Simulation summary

V_O+NH near the interface of amorphous Al2O3 on amorphous SiO2, depth in a-Al2O3 = 0.6 Å, relative to interface 1 by r²SCAN (remark: one site in one model; one charge is only metastable; the glass itself may hold the carrier; the same calculation in HSE06 missed its lab check) -> Et − Ev (+2/+1), a-Al2O3 -0.86 eV